DFT results

Within revPBE, Na$_{2}$TaNbO$_{6}$ (space group Fm$\bar{3}$m, cubic) (remark: doubtful: it includes the strain energy of another functional's geometry) is found to have an E$_{form}$ of -2.43 eV atom⁻¹.

Within DFT-PBEsol, LaCu$_{3}$S$_{3}$ (space group R$\bar{3}$, rhombohedral) is found to have an E$_{form}$ of -0.93 eV atom⁻¹.

LiPtIn$_{2}$ (space group Fm$\bar{3}$m, cubic) was studied in PET-MAD-S 1.6 (machine-learned potential), where its E$_{form}$ equals -0.59 eV atom⁻¹.

Within MACE-MPA-0 (machine-learned potential), NbSe$_{2}$ (space group I4$_{1}$/amd, tetragonal) is found to have an E$_{form}$ of -0.58 eV atom⁻¹.

Within MACE-MPA-0 (machine-learned potential), BN (space group P$\bar{6}$m2, hexagonal) (remark: doubtful: it includes the strain energy of another functional's geometry) is found to have an E$_{form}$ of -1.34 eV atom⁻¹. Measurements on BN (phase not stated) find a formation enthalpy of -254 kJ/mol, or -1.3161 eV/atom (298 K).

Within MS2, Zr$_{4}$V$_{4}$W$_{3}$Re (space group C2/m, monoclinic) (remark: doubtful: it includes the strain energy of another functional's geometry) is found to have an E$_{form}$ of -0.17 eV atom⁻¹.

Within SevenNet-0 (machine-learned potential), PbCdS2 (space group Cm) (remark: doubtful: it includes the strain energy of another functional's geometry) is found to have an E$_{form}$ of -0.41 eV atom⁻¹.

Within SevenNet-0 (machine-learned potential), CoPdNi (space group P3m1, trigonal) is found to have an E$_{form}$ of 0.10 eV atom⁻¹.